Calculated properties

We ran r²SCAN on SrBaSiS₄ (Pnma) and found that its theoretical density is 3.61 g/cc, its ΔE vs. competing phases is 27 meV atom⁻¹ and its cohesion energy is 4.75 eV per atom.